Computed values

Interstitial Ti (Ti_i) in 3R-InSe (each chemical potential set to the energy per atom of the pure element) was studied in r2SCAN+rVV10 with HSE06 band edges (remark: a lower state may be missing; not checked against measurements), where its formation energy ΔE_f with the Fermi level at the center of the bandgap equals 0.10 eV and its thermodynamically stable charge state at E_F = E_VBM + E_g/2 equals 2 e.
Within r2SCAN+rVV10 with HSE06 band edges, a substitutional Pd impurity at the B site (Pd_B) in hexagonal BN (each chemical potential set to the energy per atom of the pure element) (remark: not converged with the cell's size; not checked against measurements) is found to have a formation energy ΔE_f with the Fermi level at the center of the bandgap of 8.67 eV and a thermodynamically stable charge state at E_F = E_VBM + E_g/2 of 0.00 e.
As on Si's site in beta-MoSi2 (space group P6222) (with the pure elements as reservoirs) was studied in r2SCAN with HSE06 band edges (remark: an unsure finite-size correction; not checked against measurements), where its formation energy ΔE_f with the Fermi level at the center of the bandgap equals 1.63 eV and its thermodynamically stable charge state at E_F = E_VBM + E_g/2 equals 1 e.
Within HSE06, interstitial As (As_i) in rutile SnO2 (space group P4_2/mnm, No. 136) (each chemical potential set to the energy per atom of the pure element) (remark: a lower state may be missing; the guest may have taken a host atom's site; not checked against measurements) is found to have a formation energy ΔE_f with the Fermi level at the center of the bandgap of 1.43 eV, a thermodynamically stable charge state at E_F = E_VBM + E_g/2 of 3 e and a defect formation energy of the +3 charge state for E_F at the valence band edge of -2.87 eV.
Within HSE06, interstitial Na (Na_i) in ZnTe (each chemical potential set to the energy per atom of the pure element) (remark: a lower state may be missing; not checked against measurements) is found to have a formation energy ΔE_f with the Fermi level at the center of the bandgap of 0.09 eV, a thermodynamically stable charge state at E_F = E_VBM + E_g/2 of 1 e and a defect formation energy of the +1 charge state for E_F at the valence band edge of -1.07 eV.
Within rev-vdW-DF2 with HSE06 band edges, a substitutional Nb impurity at the Hf site (Nb_Hf) in HfSiO4 (space group I4_1/amd, No. 141) (each chemical potential set to the energy per atom of the pure element) (remark: not checked against measurements) is found to have a formation energy ΔE_f with the Fermi level at the center of the bandgap of 3.29 eV and a thermodynamically stable charge state at E_F = E_VBM + E_g/2 of 1 e.
Within rev-vdW-DF2 with HSE06 band edges, a substitutional Gd impurity at the Zr site (Gd_Zr) in HfZrO4 (space group P2_1, No. 4) (ordered compound, μ_i set to the pure elements) (remark: the guest's 4f shell is frozen; not checked against measurements) is found to have a formation energy ΔE_f with the Fermi level at the center of the bandgap of 0.85 eV and a thermodynamically stable charge state at E_F = E_VBM + E_g/2 of -1 e.
Within HSE06, a substitutional Sn impurity at the Ta site (Sn_Ta) in ferroelectric LiTaO3 (space group R3c, No. 161) (each chemical potential set to the energy per atom of the pure element) (remark: a hybrid suits this metal reservoir poorly; not checked against measurements) is found to have a formation energy ΔE_f with the Fermi level at the center of the bandgap of 5.54 eV, a thermodynamically stable charge state at E_F = E_VBM + E_g/2 of -1 e, a defect formation energy of the +3 charge state for E_F at the valence band edge of 4.05 eV and a defect formation energy of the -1 charge state for E_F at the valence band edge of 8.29 eV.
Within rev-vdW-DF2 with HSE06 band edges, a substitutional Ru impurity at the Al site (Ru_Al) in alpha-AlF3 (each chemical potential set to the energy per atom of the pure element) (remark: not checked against measurements) is found to have a formation energy ΔE_f with the Fermi level at the center of the bandgap of 8.83 eV and a thermodynamically stable charge state at E_F = E_VBM + E_g/2 of 0.00 e.
Interstitial P (P_i) in rutile GeO2 (each chemical potential set to the energy per atom of the pure element) was studied in HSE06 (remark: a lower state may be missing; an unsure finite-size correction; not checked against measurements), where its formation energy ΔE_f with the Fermi level at the center of the bandgap equals 1.48 eV, its thermodynamically stable charge state at E_F = E_VBM + E_g/2 equals 5 e and its defect formation energy of the +5 charge state for E_F at the valence band edge equals -8.04 eV.
Within rev-vdW-DF2 with HSE06 band edges, a substitutional B impurity at the P site (B_P) in cubic AlP (each chemical potential set to the energy per atom of the pure element) (remark: not checked against measurements) is found to have a formation energy ΔE_f with the Fermi level at the center of the bandgap of 3.67 eV and a thermodynamically stable charge state at E_F = E_VBM + E_g/2 of -1 e.
Within rev-vdW-DF2 with HSE06 band edges, Ir on C's site in C (space group Fd-3m) (with the pure elements as reservoirs) (remark: not converged with the cell's size; not checked against measurements) is found to have a formation energy ΔE_f with the Fermi level at the center of the bandgap of 11.21 eV and a thermodynamically stable charge state at E_F = E_VBM + E_g/2 of 1 e.
A substitutional Cd impurity at the Y site (Cd_Y) in cubic Y2O3 (space group Ia-3, No. 206) (site 8a, first shell 6 × O at 2.28 Å on average, μ_i = μ_i(elemental)) was studied in HSE06 (remark: a hybrid suits this metal reservoir poorly; not checked against measurements), where its formation energy ΔE_f with the Fermi level at the center of the bandgap equals 6.93 eV, its thermodynamically stable charge state at E_F = E_VBM + E_g/2 equals -1 e, its defect formation energy of the -1 charge state for E_F at the valence band edge equals 9.76 eV and its defect formation energy of the -3 charge state for E_F at the valence band edge equals 20.57 eV.
Within rev-vdW-DF2 with HSE06 band edges, a substitutional Mo impurity at the Be site (Mo_Be) in wurtzite BeO (space group P6_3mc, No. 186) (each chemical potential set to the energy per atom of the pure element) (remark: not checked against measurements) is found to have a formation energy ΔE_f with the Fermi level at the center of the bandgap of 9.41 eV and a thermodynamically stable charge state at E_F = E_VBM + E_g/2 of 1 e.
Interstitial F in CuAu-ordered GaAlAs2 (space group P-4m2) (an ordered alloy, with the pure elements as reservoirs) was studied in HSE06 (remark: a lower state may be missing; not checked against measurements), where its formation energy ΔE_f with the Fermi level at the center of the bandgap equals -2.76 eV, its thermodynamically stable charge state at E_F = E_VBM + E_g/2 equals -1 e, its defect formation energy of the +1 charge state for E_F at the valence band edge equals -2.25 eV and its defect formation energy of the -1 charge state for E_F at the valence band edge equals -1.83 eV.
Within rev-vdW-DF2 with HSE06 band edges, a substitutional Ga impurity at the Sb site (Ga_Sb) in alpha-Sb2Te3 (each chemical potential set to the energy per atom of the pure element) (remark: an unsure finite-size correction; not checked against measurements) is found to have a formation energy ΔE_f with the Fermi level at the center of the bandgap of -0.19 eV and a thermodynamically stable charge state at E_F = E_VBM + E_g/2 of -2 e.